DFT results

* TiCr3Te8 [R-3m, No. 166]: r2SCAN+rVV10 magnetization M 0.64 Bohr magnetons per atom